Calculated properties

We ran r2SCAN on the (110) surface of ZrPtPdIn in F-43m (9.3 Å film) and found that its surface energy γ is 1.39 J m-2. We ran r²SCAN+SOC on a tetragonal Sc5Ir4Ga(110) slab in No. 123 (4.5 Å film) (remark: doubtful: it includes the strain energy of another functional's geometry) and found that its surface energy γ is 1.63 J m-2. When a hexagonal La3RhIn3Sn2(10-10) slab in No. 189 (6.6 Å film) is calculated with PBEsol, the surface energy γ is 0.90 J m-2. We ran PET-OMAD-S (machine-learned potential) on a tetragonal V8Au(110) slab in No. 139 (12.5 Å film) and found that its surface energy γ is 2.93 J m-2. When a tetragonal U2Ir2Sn(100) slab in No. 127 (7.6 Å film) is calculated with r2SCAN (remark: doubtful: it includes the strain energy of another functional's geometry), the surface energy γ is 1.67 J m-2. We ran r2SCAN on a tetragonal Fr2RbNbTe4(100) slab in No. 121 (18.4 Å film) (remark: doubtful: the cells may differ in a second way, such as a distortion that only some of them made, so their differences needn't come from the stated change) and found that its surface energy γ is 0.11 J m-2. We ran PET-OMat-S (machine-learned potential) on the (100) surface of Rh2Sb in Pnma (8.5 Å film) and found that its surface energy γ is 1.08 J m-2. When the (11-20) surface of CaLaAsSe in R3m (6.4 Å film) is calculated with PBEsol, the surface energy γ is 1.10 J m-2.